Computed values

RPBE run on (132)-oriented Fe6GaAl5 surface in Cmmm, orthorhombic, slab: large finished: adsorption energy of H by RPBE = -0.427 eV
RPBE run on (111)-oriented Mn4Al11 surface in P-1, triclinic finished: adsorption energy of H by RPBE = -0.35 eV, adsorption energy of N by RPBE = -0.86 eV, adsorption energy of H less that of N by RPBE = 0.508 eV
RPBE run on ZrIrSi in Pnma, (101) surface finished: adsorption energy of H by RPBE = -0.761 eV
RPBE run on Ti5CN4 in R-3m, (10-110) surface finished: adsorption energy of H by RPBE = 0.207 eV
RPBE run on (012)-oriented Mn3CoB4 surface in Pm, monoclinic finished: adsorption energy of H by RPBE = -0.43 eV, adsorption energy of OH by RPBE = -0.56 eV, adsorption energy of H less that of OH by RPBE = 0.13 eV
RPBE run on (111)-oriented Hf2Zr2O surface in P4/mmm, tetragonal, slab: large finished: adsorption energy of H by RPBE = -1.26 eV
RPBE run on (112)-oriented PaCu2Ga2 surface in P4/nmm, tetragonal finished: adsorption energy of H by RPBE = -0.558 eV, adsorption energy of CO by RPBE = -1.06 eV, adsorption energy of H less that of CO by RPBE = 0.50 eV
RPBE run on BaSb3 in C2/m, (001) surface finished: adsorption energy of H by RPBE = 0.80 eV
RPBE run on (010)-oriented Mn2Co3Al surface in Cmmm, orthorhombic finished: adsorption energy of H by RPBE = -0.68 eV
RPBE run on (001)-oriented LaNi2In surface in Pmma, orthorhombic finished: adsorption energy of H by RPBE = -0.17 eV, adsorption energy of OH by RPBE = -1.06 eV, adsorption energy of H less that of OH by RPBE = 0.89 eV
RPBE run on (001)-oriented MnGa2 surface in P4/mmm, tetragonal finished: adsorption energy of H by RPBE = -0.12 eV, adsorption energy of OH by RPBE = -0.23 eV, adsorption energy of H less that of OH by RPBE = 0.10 eV
RPBE run on Pr2Mn3Cu9Sb7 in P-6, (10-10) surface finished: adsorption energy of H by RPBE = -0.72 eV, adsorption energy of S by RPBE = -2.21 eV, adsorption energy of H less that of S by RPBE = 1.49 eV
RPBE run on (0001)-oriented Bi3S4 surface in R-3m, rhombohedral finished: adsorption energy of H by RPBE = 0.23 eV
RPBE run on In3AsTe3 in Cm, (010) surface (remark: relaxed again to a volume 12% larger than its try's) finished: adsorption energy of H by RPBE = 0.53 eV
RPBE run on (101)-oriented TmPd2Si surface in Pnma, orthorhombic finished: adsorption energy of H by RPBE = -0.43 eV, adsorption energy of S by RPBE = -1.898 eV, adsorption energy of H less that of S by RPBE = 1.47 eV
RPBE run on (010)-oriented TiTa6Mo5 surface in Cmmm, orthorhombic, slab: large finished: adsorption energy of H by RPBE = -0.88 eV
RPBE run on (001)-oriented Ca4MnO5 surface in I4/m, tetragonal finished: adsorption energy of H by RPBE = 0.56 eV
RPBE run on Hf5Si3 in P6_3/mcm, hexagonal (remark: −1.08 eV and −1.24 eV on other faces) finished: adsorption energy of H by RPBE = -1.32 eV
RPBE run on (001)-oriented HfMoN surface in P4/nmm, tetragonal finished: adsorption energy of H by RPBE = 0.44 eV
RPBE run on (110)-oriented HfZn3 surface in Cmcm, orthorhombic finished: adsorption energy of H by RPBE = -0.12 eV
RPBE run on BaPtAuSn2 in P4/nmm, tetragonal finished: adsorption energy of H by RPBE = -0.02 eV
RPBE run on (110)-oriented Co5Al4Si surface in P4/mmm, tetragonal finished: adsorption energy of H by RPBE = -0.484 eV, adsorption energy of CO by RPBE = -1.88 eV, adsorption energy of H less that of CO by RPBE = 1.39 eV
RPBE run on (101)-oriented CuGe2As3 surface in Cc, monoclinic, slab: large finished: adsorption energy of H by RPBE = -0.30 eV
RPBE run on (100)-oriented LaYMn4Si4 surface in P4/mmm, tetragonal, slab: large finished: adsorption energy of H by RPBE = -0.88 eV, adsorption energy of N by RPBE = -1.47 eV, adsorption energy of H less that of N by RPBE = 0.593 eV
RPBE run on (10-12)-oriented LaPdP surface in P6_3/mmc, hexagonal finished: adsorption energy of H by RPBE = -0.50 eV
RPBE run on Zr6N in P-31m (remark: −1.09 eV and −1.00 eV on other faces) finished: adsorption energy of H by RPBE = -0.845 eV
RPBE run on SrMg9Ga3 in C2/m finished: adsorption energy of H by RPBE = -0.29 eV
RPBE run on Ca2In in Pnma, orthorhombic (remark: −0.50 eV on another face) finished: adsorption energy of H by RPBE = -0.71 eV
RPBE run on Ni3PdSi4 in P21/m, (012) surface finished: adsorption energy of H by RPBE = -0.467 eV, adsorption energy of CO by RPBE = -0.56 eV, adsorption energy of H less that of CO by RPBE = 0.09 eV
RPBE run on V4Ge2C in Pmma, (100) surface finished: adsorption energy of H by RPBE = -0.35 eV
RPBE run on beryllium telluride (BeTe) in F-43m, cubic, (110)-oriented surface finished: adsorption energy of H by RPBE = 1.28 eV
RPBE run on (113)-oriented TaWMo surface in Fmm2, orthorhombic, slab: large finished: adsorption energy of H by RPBE = -0.80 eV, adsorption energy of N by RPBE = -1.98 eV, adsorption energy of H less that of N by RPBE = 1.18 eV